## GaSb, (11-20) thin film, ≈8-Å-thick layer
PBE results
ionization energy: 4.77 eV

## HfSSe (P3m1), sheet, 3 layers
LDA results
theoretical min. direct gap: 1.179 eV

## TiSi (Cmmm), (010) face, film thickness 6.3 Å
MACE-MPA-0 (machine-learned potential) results
E_surf: 1.18 J/m^2

## TiCrH (Amm2), (010) surface, 8.0 Å film
PBE results
remark: doubtful
N(E) within ~0.2 eV of EF: 0.945 states/eV per atom

## Th2Cu (I4/mcm)
PET-OMat-S (machine-learned potential) results
G_VRH: 17.66 GPa
Young's modulus (Voigt–Reuss–Hill average): 48.60 GPa
C11: 85.97 GPa
C12: 67.07 GPa
C13: 50.23 GPa
C33: 83.94 GPa

## CdO (Fm-3m), (001) face, film thickness 16.5 Å
PBE results
N(E) within ~0.2 eV of EF: 0.043 states/eV per atom

## Nb4CN (P21/m), (010) surface, 9.3 Å film
PBEsol results
N(E) within ~0.2 eV of EF: 0.756 states/eV per atom

## TiMoN (I-4m2), (100) surface, 6.4 Å film
PBE results
avg. NN distance rNN: 2.041 Å
extent of the slab's atomic coordinates along the surface normal: 4.647 Å
minimum atomic pair distance r_min: 1.982 Å

## ThRh3 (Pm-3m), Th_i (q = 0), Th-rich environment, 32 atoms per supercell
r2SCAN results
remark: doubtful
formation energy E_f: 0.22 eV

## GeSb2Se2Te2 (R3m)
rVV10 results
remark: doubtful
conduction-band effective mass: 0.13 m_0

## HfNbVTiO8 (Pmmm)
PBE results
net magnetic moment μ: 0.15 μB per atom

## ZrHf2TaNbN5 (Imm2)
PBE results
remark: doubtful: the cell and its end members may not have kept one structure
ΔH_mix relative to ZrHf2Nb2N5 (Imm2) and ZrHf2Ta2N5 (Imm2): -1.977 meV per atom

## hydrophilite (CaCl2), Sb_Ca, 12.5% Sb doping
r2SCAN results
lattice parameter a: 6.368 Å
b-axis length: 6.382 Å
c-axis length: 4.274 Å
⟨dNN⟩ (dopant site, 6-fold coordination): 2.900 Å
ΔV/V (per-atom volumes): 3.020 %

## ZrGeSi (C2/c), (001) face, film thickness 4.5 Å
PET-OMat-S (machine-learned potential) results
E_surf: 1.33 J/m^2

## ordered LuAl0.5Ga0.5O3 (Cm)
PBE results
remark: doubtful: it includes the strain energy of another functional's geometry
E_f: -2.79 eV atom⁻¹

## Mg2ZnO3 (Immm), (010) face, film thickness 6.4 Å
PBE0@PBE results
ionization energy: 6.83 eV

## GeP, Ge_P (q = 0) (site 3 of 3) in a sheet, Ge-rich environment, 36 atoms per supercell
PBEsol results
remark: doubtful: it includes the strain energy of another functional's geometry
formation energy E_f: 1.41 eV

## ordered W0.5Mo0.5SSe (P-6m2), Sc_Mo, substitution level 1/4
r2SCAN+rVV10 results
remark: doubtful: the moment doesn't fit the electron count, so bands are partly filled on this k-mesh
theoretical HOMO-LUMO energy gap ΔEHL: 0.000 eV

## Au, (001) face, film thickness 16.3 Å
PET-MAD-S 1.6 (machine-learned potential) results
E_surf: 1.08 J/m^2
observed: Au (fcc, Fm-3m): mean surface energy 1.4 J/m² (solid surface tension)

## ordered GeTe0.25Se0.75, free-standing 2D crystal
PBE results
directionally averaged hole effective mass (harmonic mean): 0.215 m_0
enthalpy of mixing from the two-dimensional end members GeTe and GeSe of the same structure type: 4.855 meV per atom

## As2Se3 (C2/m), free-standing 2D crystal, thickness of 2 layers
HSE06 results
ionization energy: 5.52 eV

## Na3As-type Na3Sb, (10-10) face, film thickness 9.2 Å
revTPSS results
remark: doubtful: it includes the strain energy of another functional's geometry
E_surf: 0.68 J/m^2

## ordered Sn0.5Si0.5O2 (P-42_1m), (001) face, film thickness 11.9 Å
SCAN results
work function: 5.38 eV

## ordered Ga0.5Al1.5O3 (R3), Ga_Al (q = 0) (site 2 of 3), 40-atom supercell, referenced to the pure elements
LAK results
remark: doubtful: it includes the strain energy of another functional's geometry
formation energy E_f: 3.05 eV

## ordered In0.75Ga0.25Se, free-standing 2D crystal
HSE06 results
remark: doubtful
EA: 4.23 eV

## Ti3S5Se, V_Ti (q = 0) (next to 5 S and 1 Se) in a sheet, 27 atoms per supercell
r2SCAN results
remark: doubtful: the average over energy may be far from the value at the Fermi level itself, and can even change the other way
N(E) within ~0.4 eV of EF: 0.023 states/eV per atom

## SrCu4As2 (R-3m), (10-10) face, film thickness 3.6 Å
r2SCAN results
N(E) within ~0.2 eV of EF: 0.315 states/eV per atom

## infinite-layer CaCuO2, V_Cu (q = 0), 32 atoms per supercell
LDA results
N(E) within ~0.4 eV of EF: 0.213 states/eV per atom

## hexagonal close-packed Os, V_Os (q = 0), 36 atoms per supercell
r2SCAN results
average outward displacement of the defect's nearest neighbors: -0.001 Å
largest displacement of a host atom: 0.025 Å

## Ni2SbTe2 (P6_3/mmc), (11-20) face, film thickness 5.8 Å
PBE results
work function: 4.81 eV

## 2H-WTe2 (P6_3/mmc), Bi_Te, substitution level 1/16
rev-vdW-DF2 results
ΔE_sub: 1.52 eV

## ordered AlP0.5As0.5 (R3m), (11-20) face, film thickness 6.0 Å
LDA results
remark: doubtful: it includes the strain energy of another functional's geometry
E_surf: 1.02 J/m^2